DFT results

Calculations on the (010) surface of In3Al2PSb4 in Cm (6.6 Å film) with MACE-MPA-0 (machine-learned potential) yield a surface formation energy of 0.41 J/m2. Calculations on the (11$\bar{2}$0) surface plane of hexagonal InSn in P$\bar{6}$m2 (4.9 Å thick layer) with LDA (remark: doubtful: it includes the strain energy of another functional's geometry) yield a surface formation energy of 0.56 J/m2. Calculations on the (1 0 0) surface plane of monoclinic Ag$_{2}$Ga$_{2}$SSe$_{3}$ in C2 (16.3 Å thick layer) with PBEsol yield a surface formation energy of 0.66 J/m2. With HSE12s, we obtain for the (0 0 1) surface plane of orthorhombic TiNb$_{2}$Ru$_{6}$Al$_{3}$ in Immm (12.9 Å thick layer) (remark: doubtful: it includes the strain energy of another functional's geometry) a surface formation energy of 2.94 J/m2. With MS-B86bl, we obtain for the (11-20) surface of LaNiCuGa in R3m (4.2 Å film) (remark: doubtful: it includes the strain energy of another functional's geometry) a surface formation energy of 1.23 J/m2. Calculations on the (0 1 0) surface plane of monoclinic Co$_{2}$P$_{2}$O$_{7}$ (cobalt pyrophosphate) in P2$_{1}$/c (4.8 Å thick layer) with HSE06 (remark: not the ground state) yield a surface formation energy of 0.62 J/m2. Calculations on the (1 0 0) surface plane of orthorhombic Pd$_{3}$AuIn in Cmcm (9.2 Å thick layer) with r2SCAN yield a surface formation energy of 1.24 J/m2. With r2SCAN+SOC, we obtain for the (1 0 0) surface plane of orthorhombic CuHgSI in Pna2$_{1}$ (10.6 Å thick layer) (remark: doubtful: it includes the strain energy of another functional's geometry) a surface formation energy of 0.16 J/m2. With r2SCAN, we obtain for the (10$\bar{1}$0) surface plane of hexagonal AuRhO$_{2}$ in P6$_{3}$/mmc (5.3 Å thick layer) a surface formation energy of 1.19 J/m2. Calculations on the (1 0 0) surface plane of orthorhombic ordered In$_{0.8}$Ga$_{0.2}$Te in Immm (8.6 Å thick layer) with MACE-MPA-0 (machine-learned potential) (remark: doubtful: this method may have relaxed the cell to another structure than the given one) yield a surface formation energy of 0.19 J/m2. Calculations on the (11$\bar{2}$0) surface plane of rhombohedral SrMg$_{2}$Pt in R3m (6.9 Å thick layer) with HSE06 (remark: doubtful: it includes the strain energy of another functional's geometry) yield a surface formation energy of 0.71 J/m2. Calculations on the (1 0 0) surface plane of orthorhombic CoPTe in Pmn2$_{1}$ (9.0 Å thick layer) with PET-OMat-S (machine-learned potential) yield a surface formation energy of 0.89 J/m2. With HSE12+SOC, we obtain for the (110) surface of Hf2Zn2Ga in Cmmm (8.0 Å film) (remark: doubtful: it includes the strain energy of another functional's geometry) a surface formation energy of 2.11 J/m2. Calculations on the (0 0 1) surface plane of orthorhombic RbBeF$_{3}$ in P2$_{1}$2$_{1}$2$_{1}$ (18.8 Å thick layer) with LDA (remark: doubtful: it includes the strain energy of another functional's geometry) yield a surface formation energy of 0.37 J/m2. Calculations on the (1 0 0) surface plane of orthorhombic ordered Mg$_{0.5}$Hg$_{0.5}$Te in Pmn2$_{1}$ (9.2 Å thick layer) with PBEsol yield a surface formation energy of 0.26 J/m2. With TM, we obtain for the (1 0 0) surface plane of orthorhombic AuIn$_{3}$ in Pmmn (10.4 Å thick layer) (remark: doubtful: it includes the strain energy of another functional's geometry) a surface formation energy of 0.78 J/m2.